DFT results

| Compound | Space group | Case | Functional | Remark | Result |
|---|---|---|---|---|---|
| NbW3Al4 | Pm | - | PBEsol | - | density of states within about 0.2 eV of the Fermi level 0.541 states/eV per atom; shear modulus (Hill average) 30.75 GPa; Young's modulus (Hill average) 87.41 GPa; Poisson's ratio (Hill average) 0.421; longitudinal speed of sound in a polycrystal 4.728 km/s; transverse speed of sound in a polycrystal 1.746 km/s |
| Cs$_{2}$YbCl$_{4}$ | I4/mmm | -0.75% (001) biaxial strain | r2SCAN50 | - | volume 35.9 Å³ per atom |
| MgZn$_{2}$Ga$_{2}$O$_{6}$ | R3m | - | r²SCAN | without LO-TO splitting | highest zone-center phonon 675 cm⁻¹ |
| YScAl$_{4}$ | F$\bar{4}$3m | - | PET-OMat-S (machine-learned potential) | - | formation energy -0.51 eV per atom |